First-principles data

At the transition-state theory on ωB97M-V//r2SCAN+rVV10 level, the reaction C4H10O3P* + H* → BuPO3H2 at a full inhibitor layer of butylphosphonic acid (bound by BuPO3H2 + OH* → PC4H10O3* + H2O; 3.3 per nm²) on amorphous HfO₂ with 6.7 OH/nm² (1.19 nm² cell) (remark: r2SCAN+rVV10 missed its lab check on layers' densities and losses; one patch of a glass that a learned potential made; other bonds change too; with estimated vibrations) shows an activation energy from the local Arrhenius slope for gaseous product desorption at 250 °C of 3.29 eV and a log10 of the first-order rate constant for desorption of the gaseous product in s⁻¹ at 250 °C of -10.7.

At the ωB97M(2)//PBE0-D3(BJ) level, the gas-phase reaction MoF6 + H2O → MoF5(OH) + HF (remark: not checked against measurements) shows a reaction enthalpy at 298 K of 13.8 kJ/mol.

At the LDA level, polar orthorhombic (Pca21) Hf0.5Zr0.5O2 with Ge on 6.25% of the cation sites ((111) film at -1% biaxial strain, one quasi-random Hf15Zr15Ge2O64 cell) (remark: not checked against measurements) shows a cell parameter a of 5.197 Å, a unit-cell parameter b of 4.952 Å and a c of 4.981 Å.

According to ωB97M(2)//PBE0-D3(BJ), the gas-phase reaction RhF → Rh + F (remark: not checked against measurements; spin-orbit coupling is treated only roughly; a ground state's spin is unsure; the program warned about an electronic state) has a ΔH_diss(298 K) of the bond of 416.5 kJ/mol.